PBEsol gives AlCuNi₄P (#123) a heat of formation of -0.5 eV/atom.
GW (G₀W₀@r2SCAN) predicts that Li2YAlSeS3 (Pm) (on the lattice of Li2YScSeS3) has a calculated energy gap of 2.7 eV.
rVV10 gives tellurantimony (diantimony tritelluride) a calculated energy gap of 0.0 eV. In experiments on it, the band gap is 0.3 eV (rhombohedral).
PET-OMat-S (machine-learned potential) gives Au₃Ca₂Ga (#8) a shear modulus (VRH average) of 19.13 GPa, an E_Hill of 52.02 GPa, a Poisson's ratio (Hill) of 0.360, a polycrystalline longitudinal sound velocity of 3.089 km/s, a vt (polycrystal) of 1.446 km/s and a θD from elastic constants of 171.9 K.
PBEsol+DMFT gives AgAl₄Co₄Cu (#6) a largest long-lived d-shell local moment in the paramagnetic state of 0.475 μ_B, a largest instantaneous d-shell magnetic moment of 1.482 μ_B and a ratio of the quasiparticle effective mass to the band mass of 1.692.
r2SCAN50 predicts that monoclinic indium(II) selenide (strained +1.12% in shear between [010] and [100]) has a calculated energy gap of 3.8 eV. In the lab, unstrained InSe (γ) shows a band gap of 1.25 eV (direct, bulk).
HSE06 predicts that STe₄Zn₅ (#160) has a unit-cell edge length a of 4.254 Å, a unit-cell edge length c of 51.98 Å, a crystallographic density Dx of 5.316 g/cm3, a mean NN distance of 2.563 Å, a smallest first-neighbour distance of zinc of 2.348 Å and a distance from Zn to its farthest first-shell neighbor of 2.656 Å.
r2SCAN gives Hg₄MgSSeTe₃ (#8) a mean bond length between the Mg site and its 4 nearest neighbours of 2.622 Å.
DD-r2SCANH predicts that MoO₈V₂ (#35) (uniaxial [100] strain of +2%, laterally clamped) has a calculated minimum direct energy gap of 3.033 eV.
PBEsol gives CaLaYAg (P4mm) a resistivity–mean free path product in the basal plane of 17.47 10⁻¹⁶ Ω m², a ρλ along the c-axis of 34.90 10⁻¹⁶ Ω m², a Poisson's ratio (Hill) of 0.300, a polycrystalline longitudinal sound velocity of 3.225 km/s, a vt (polycrystal) of 1.723 km/s and a θD from elastic constants of 185.7 K.
PET-OMat-S (machine-learned potential) predicts that AgCd₃ (#65) has a lowest zone-centre optic mode frequency (negative when imaginary) of 59.33 cm^-1.
LDA predicts that AlFe₉Zn₂ (#164) (remark: doubtful: it includes the strain energy of another functional's geometry) has a mixing enthalpy with respect to Pm3̄m Fe₃Zn and Pm3̄m Fe₃Al of -1.197 meV atom⁻¹.
PET-OMat-S (machine-learned potential) predicts that paramontroseite vanadium(IV) oxide (#62) (strained +5.4% in shear between [001] and [100]) (remark: doubtful: it relaxed to a cell whose proportions differ from the given one's by over 8%) has a lowest zone-centre optic mode frequency (negative when imaginary) of 72.24 cm^-1.
TASK gives C₂HfSi (#26) a calculated minimum direct energy gap of 1.106 eV.
RPA@r2SCAN predicts that Al₄Ni₃Pt (#47) has a heat of formation of -0.7 eV/atom.
AFQMC gives AlClSe (#2) a cohesive energy Ec of 3.909 eV/atom.